1. Au5Ca (F-43m): DFT (LDA) mean density of states in a window of roughly ±0.4 eV centred on E_F 0.348 states/eV per atom
2. Ag3Cd2BiO6 (C2/m), -1% biaxial strain in the (010) plane: DFT (r2SCAN) cell parameter a 5.776 Å, b-axis length 10.25 Å, c-axis length 6.620 Å, ρ 7.593 g/cm^3, avg. NN distance r_NN 2.100 Å, distance from bismuth to the closest atom in its first coordination shell 2.111 Å
3. Cd7S5SeTe (R3m): hybrid DFT (HSE06) mean density of states in a window of roughly ±0.4 eV centred on E_F 0.074 states/eV per atom
4. Re4S4Te3Se (R3m), +1% biaxial strain in the (0001) plane, other dimensions held: rMS-RPBEl (remark: doubtful: the gap is so narrow that the bands may be crossed or inverted) calculated band-gap energy 0.02 eV
5. Hg3BeS4 (I-42m): MS0 conduction-band effective mass 0.10 mₑ
6. Nb2TaC3 (P-6m2): DFT (PBEsol) V/N 11.3 Å3/atom
7. Al6GaP2As5 (R3m): hybrid DFT (HSE06) calculated minimum direct band gap 2.434 eV
8. Ta2WB6 (R-3m): PET-OMAD-S (machine-learned potential) enthalpy of formation -0.52 eV/atom